Crystal; Space group; System; Method; Remark; Result
C49 ZrSi₂; -; +1.5% axial strain in the [100] direction; DFT-LDA; -; density of states N(E) averaged over approximately EF ± 0.2 eV 0.269 states/eV per atom
AlGaSTe₂; Cc; -; DFT (PBEsol); -; "average ε∞ 8.072; polarization-averaged long-wavelength refractive index 2.841"
PtTeSe; P3m1; -; DFT (PBEsol); doubtful: it relaxed to a cell whose proportions differ from the given one's by over 8%; volume 21.8 Å^3/atom
Zn₂Y₂AsSbO₂; P4mm; -; DFT (PBEsol); without LO-TO splitting; top zone-centre optical mode 482 1/cm